First-principles data

AlBN₂, (112̄0)-oriented slab, about 7 Å thick (on the ordered crystal's own axes), with Sc for the outermost Al / DFT (PBE) / E_vac − E_CBM: 1.38 eV
Ga₂TaScAs₂ (F222, no. 22) / PBE+rVV10L / average DOS within approximately ±0.2 eV of the Fermi level: 0.396 states/eV per atom
Al₈Te₂Se₃S₃ (Cm, no. 8) / PET-OMAD-S+D3(BJ) (machine-learned potential) / mean atomic volume: 23.6 Å³/atom
NbTaP₂ (Cm, no. 8) / DFT (r2SCAN) (remark: doubtful: it includes the strain energy of another functional's geometry) / E_form: -1.05 eV atom⁻¹
Al₅GaAs₅P (Pmm2, no. 25) / GFN1-xTB (tight binding) / bulk elastic modulus: 66 GPa
(111) cubic SnMg₂ surface, 15.6 Å film / DFT (PBEsol) / E_vac − E_CBM: 3.19 eV
Ti₃PbBa₂O₉ (P3m1, no. 156) / DFT (PBE) / E_form: -2.83 eV atom⁻¹
In2GaAs3 (I-4m2), (100) surface, 6.3 Å film / optB88-vdW / computed Eg (direct): 0.792 eV